{"compound": "slab model of the orthorhombic Pca21 HfO2 (010) surface (free-standing, 6 cation layers)", "system": "polar axis along c, 2 NH3 adsorbed on each surface per 26 Å² cell", "method": "HSE06 on r2SCAN+rVV10 geometries", "remark": "not checked against measurements", "surface energy (mean of both faces, relative to the crystal and free NH3 at 0 K) [J/m2]": 0.79, "energy relative to the bulk monoclinic (P21/c) phase and free NH3 at 0 K [meV per cation]": 288.2, "energy of the crystal that it was cut from relative to the bulk monoclinic (P21/c) phase [meV per cation]": 72.4, "energy change from the bare film (per NH3 taken up, negative if favorable) [eV]": -0.936}
{"compound": "(110)-oriented CuAl surface", "space_group": "C2/m", "system": "outer planes as cut: Cu/Cu/Al/Cu at depths of 0.0/0.4/0.6/1.0 Å, axes: 12.1 × 4.1 × 6.9 Å", "method": "r2SCAN+rVV10//rev-vdW-DF2", "remark": "not checked against measurements", "surface energy (at mid-range chemical potentials) [J/m2]": 2.10}
{"compound": "isolated slab of 6 cation layers cut parallel to the (-201) plane of β-Ga2O3 (space group C2/m)", "system": "indexed on a 12.2 × 3.0 × 5.8 Å cell, 2×1 cell, with 2 × (O replaced by 2 F) on each face per 45 Å² cell", "method": "PBEsol on r2SCAN+rVV10 geometries", "remark": "not checked against measurements", "surface energy (mean of both faces, relative to the crystal and free HF and H2O at 0 K) [J/m2]": -0.18, "energy relative to the bulk β (C2/m) phase and free HF and H2O at 0 K [meV per cation]": -42.5, "energy change from the bare film (per O replaced by 2 F, taking up HF and giving off H2O, negative if favorable) [eV]": -1.535, "magnitude of the difference between its faces' vacuum levels [eV]": 0.00}
{"compound": "IrSi", "space_group": "Pnma", "system": "(201) surface, outer planes as cut: Ir/Si/Si/Ir at depths of 0.0/0.4/0.7/1.1 Å, axes: 5.6 × 3.3 × 6.3 Å", "method": "RPBE//rev-vdW-DF2", "remark": "not checked against measurements", "surface energy [J/m2]": 2.12}
{"compound": "(10-10) slab in vacuum with 6 cation layers cleaved from bulk wurtzite AlN (space group P6_3mc)", "system": "bare slab subjected to a biaxial strain of +2%", "method": "PBEsol on r2SCAN+rVV10 geometries", "remark": "not checked against measurements", "surface energy (mean of both faces, relative to the equally strained crystal) [J/m2]": 2.12, "energy relative to the bulk wurtzite (P63mc) phase without strain [meV per cation]": 366.3, "energy of the equally strained crystal that it was cut from relative to the bulk wurtzite (P63mc) phase without strain [meV per cation]": 12.7, "magnitude of the difference between its faces' vacuum levels [eV]": 0.00}
{"compound": "slab model of the orthorhombic Pca21 Hf0.5Zr0.5O2 (100) surface (free-standing, 6 cation layers)", "system": "polarization along c, alternating Hf and Zr planes, 1 O per 26 Å² cell on each surface replaced by 2 F each", "method": "LDA on r2SCAN+rVV10 geometries", "remark": "not checked against measurements", "surface energy (mean of both faces, relative to the crystal and free HF and H2O at 0 K) [J/m2]": 0.04, "energy relative to the bulk monoclinic (P21/c) phase and free HF and H2O at 0 K [meV per cation]": 54.7, "energy of the crystal that it was cut from relative to the bulk monoclinic (P21/c) phase [meV per cation]": 43.3, "energy change from the bare film (per O replaced by 2 F, taking up HF and giving off H2O, negative if favorable) [eV]": -2.832, "vacuum level at the polarization's positive face minus that at its negative face [eV]": -0.17}
{"compound": "(301)-oriented diplatinum silicide surface", "space_group": "I4/mmm", "system": "outer planes as cut: Si/Pt/Pt/Si at depths of 0.0/0.3/1.0/1.3 Å, axes: 4.0 × 4.0 × 6.0 Å", "method": "optB88-vdW//rev-vdW-DF2", "remark": "not checked against measurements", "surface energy (at mid-range chemical potentials) [J/m2]": 1.72}
{"compound": "a free-standing (001) film of 6 cation layers cut from θ (C2/m) Al2O3", "system": "indexed on a 11.8 × 2.9 × 5.6 Å cell, 2×1 cell, with 5 H2O taken up on each face per 34 Å² cell", "method": "PBEsol on r2SCAN+rVV10 geometries", "remark": "the same calculation in r2SCAN+rVV10 missed its lab check", "surface energy (mean of both faces, relative to the crystal and free H2O at 0 K) [J/m2]": -1.24, "energy change from the bare film (per H2O taken up, negative if favorable) [eV]": -1.531}
{"compound": "free-standing (-111) slab of monoclinic (P21/c) ZrO2 with 6 cation layers", "system": "after adsorption of 2 H2O per 44 Å² on each of the two surfaces", "method": "one-shot HSE06 on r2SCAN+rVV10 orbitals and geometries", "remark": "the same calculation in r2SCAN+rVV10 missed its lab check", "surface energy (mean of both faces, relative to the crystal and free H2O at 0 K) [J/m2]": 0.22, "energy change from the bare film (per H2O taken up, negative if favorable) [eV]": -1.140}
{"compound": "RhSi", "space_group": "Pnma", "system": "(201) surface, outer planes as cut: Si/Rh/RhSi/RhSi at depths of 0.0/0.3/0.6/1.6 Å, axes: 5.6 × 3.1 × 6.4 Å", "method": "optB88-vdW//rev-vdW-DF2", "remark": "not checked against measurements", "surface energy [J/m2]": 2.38}
{"compound": "freestanding anatase (I41/amd) TiO2 (100) slab with 8 cation layers", "system": "2×1 supercell, 2 NH3 adsorbed on each surface per 72 Å² cell", "method": "LDA on r2SCAN+rVV10 geometries", "remark": "not checked against measurements", "surface energy (mean of both faces, relative to the crystal and free NH3 at 0 K) [J/m2]": 0.46, "energy change from the bare film (per NH3 taken up, negative if favorable) [eV]": -1.013}
{"compound": "freestanding (111)-oriented cubic fluorite CeO2 (Fm-3m) film 2 cation layers thick", "system": "clean slab", "method": "LDA on r2SCAN+rVV10 geometries", "remark": "not checked against measurements", "surface energy (mean of both faces) [J/m2]": 1.01, "energy relative to the bulk cubic (fluorite, Fm-3m) phase [meV per cation]": 808.0, "magnitude of the difference between its faces' vacuum levels [eV]": 0.00}
{"compound": "(10-11)-oriented niobium disilicide surface", "space_group": "P6422", "system": "outer planes as cut: Si/Si/Si/NbSi at depths of 0.0/0.1/0.7/1.2 Å", "method": "optB88-vdW//rev-vdW-DF2", "remark": "not checked against measurements", "surface energy (at mid-range chemical potentials) [J/m2]": 2.01}
{"compound": "Ir", "space_group": "Fm-3m", "system": "(132) surface, unreconstructed, vicinal to (111)", "method": "r2SCAN+rVV10 on rescaled PBEsol geometries", "remark": "not checked against measurements", "surface energy [J/m2]": 3.52}
{"compound": "(0001)-oriented ruthenium surface", "space_group": "P63/mmc", "method": "optB88-vdW//rev-vdW-DF2", "remark": "not checked against measurements", "surface energy [J/m2]": 2.81}
{"compound": "(201)-oriented cobalt monosilicide surface", "space_group": "P213", "system": "outer planes as cut: Si/Si/Co/Co at depths of 0.0/0.3/0.4/0.6 Å", "method": "rev-vdW-DF2", "remark": "not checked against measurements", "surface energy [J/m2]": 2.80}
{"compound": "(11-21)-oriented Ni2Al3 surface", "space_group": "P-3m1", "system": "outer planes as cut: Al/Al/Ni/Al at depths of 0.0/0.6/0.9/1.2 Å, axes: 4.0 × 4.0 × 4.9 Å", "method": "r2SCAN+rVV10//rev-vdW-DF2", "remark": "not checked against measurements", "surface energy (at mid-range chemical potentials) [J/m2]": 2.06}
{"compound": "(100) slab in vacuum with 6 cation layers cleaved from bulk α-PbO2-type SnO2 (space group Pbcn)", "system": "pristine surface, indexed using lattice parameters 4.7, 5.7 and 5.2 Å", "method": "PBEsol on r2SCAN+rVV10 geometries", "remark": "not checked against measurements", "surface energy (mean of both faces) [J/m2]": 1.72, "energy relative to the bulk rutile (P42/mnm) phase [meV per cation]": 578.7, "energy of the crystal that it was cut from relative to the bulk rutile (P42/mnm) phase [meV per cation]": 42.4, "magnitude of the difference between its faces' vacuum levels [eV]": 0.00}
{"compound": "tungsten disilicide", "system": "(2 1 -1) face, C11b structure, unreconstructed, vicinal to (110), lowest-energy edge termination in PBEsol at midway chemical potentials, whose least coordinated atom is Si with 5 neighbours, stoichiometric", "method": "RPBE on rescaled PBEsol geometries", "remark": "not checked against measurements", "surface energy [J/m2]": 2.14}
{"compound": "a free-standing (001) film of 5 cation layers cut from α-PbO2-type (Pbcn) GeO2", "system": "indexed on a 4.3 × 5.3 × 4.8 Å cell, bare", "method": "r2SCAN on r2SCAN+rVV10 geometries", "remark": "not checked against measurements", "surface energy (mean of both faces) [J/m2]": 1.41, "energy relative to the bulk rutile (P42/mnm) phase [meV per cation]": 512.9, "energy of the crystal that it was cut from relative to the bulk rutile (P42/mnm) phase [meV per cation]": 108.8, "magnitude of the difference between its faces' vacuum levels [eV]": 0.00}
{"compound": "(100)-oriented dinickel silicide surface", "space_group": "Pnma", "system": "outer planes as cut: Si/Ni/Ni/Ni at depths of 0.0/0.2/0.9/1.3 Å, axes: 5.0 × 3.7 × 7.0 Å", "method": "RPBE//rev-vdW-DF2", "remark": "not checked against measurements", "surface energy [J/m2]": 2.08}
{"compound": "(11-20) slab in vacuum with 10 cation layers cleaved from bulk wurtzite ZnO (space group P6_3mc)", "system": "clean slab", "method": "LDA on r2SCAN+rVV10 geometries", "remark": "not checked against measurements", "surface energy (mean of both faces) [J/m2]": 1.22, "energy relative to the bulk wurtzite (P63mc) phase [meV per cation]": 221.4, "magnitude of the difference between its faces' vacuum levels [eV]": 0.00}
{"compound": "(103)-oriented tantalum trialuminide surface", "space_group": "I4/mmm", "system": "outer planes as cut: Al/Al/Ta/Al at depths of 0.0/0.6/1.1/1.7 Å, axes: 3.8 × 3.8 × 8.6 Å", "method": "r2SCAN+rVV10//rev-vdW-DF2", "remark": "not checked against measurements", "surface energy (at mid-range chemical potentials) [J/m2]": 2.38}
{"compound": "free-standing (100) film of 2 cation layers cut from body-centred tetragonal (P42/mnm) GaN", "system": "pristine surface, indexed using lattice parameters 5.5, 5.5 and 3.2 Å", "method": "LDA on r2SCAN+rVV10 geometries", "remark": "not checked against measurements", "surface energy (mean of both faces) [J/m2]": 1.18, "energy relative to the bulk wurtzite (P63mc) phase [meV per cation]": 764.3, "energy of the crystal that it was cut from relative to the bulk wurtzite (P63mc) phase [meV per cation]": 124.9, "magnitude of the difference between its faces' vacuum levels [eV]": 0.00}
{"compound": "(001)-oriented molybdenum disilicide surface", "space_group": "I4/mmm", "system": "outer planes as cut: Mo/Si/Si/Mo at depths of 0.0/1.3/2.6/3.9 Å, axes: 3.2 × 3.2 × 7.9 Å", "method": "r2SCAN+rVV10//rev-vdW-DF2", "remark": "not checked against measurements", "surface energy (at mid-range chemical potentials) [J/m2]": 4.62}
{"compound": "Mo", "space_group": "Im-3m", "system": "(9 9 -2) surface, unreconstructed, vicinal to (110)", "method": "RPBE on rescaled PBEsol geometries", "remark": "not checked against measurements", "surface energy [J/m2]": 2.78}
{"compound": "Al", "space_group": "Fm-3m", "system": "(553) surface, unreconstructed, vicinal to (111)", "expt.": "Al (fcc, Fm-3m): mean surface energy = 1.169 J/m² (polycrystal, ultrasonic measurement)", "method": "PBEsol", "remark": "not checked against measurements", "surface energy [J/m2]": 1.08}
{"compound": "(210)-oriented hafnium monosilicide surface", "space_group": "Pnma", "system": "outer planes as cut: Si2/Si2/Hf2/Hf2 at depths of 0.0/1.7/1.9/2.4 Å, axes: 6.9 × 3.8 × 5.2 Å", "method": "r2SCAN+rVV10//rev-vdW-DF2", "remark": "not checked against measurements", "surface energy (at mid-range chemical potentials) [J/m2]": 2.51}